1. Ge₅Si₃ (space group P3m1), -0.8% [11̄00] uniaxial strain: SevenNet-0 (machine-learned potential) volume 22.2 Å³/atom
2. GaInN₂ (space group P3m1): MS2 volume 13.6 Å³/atom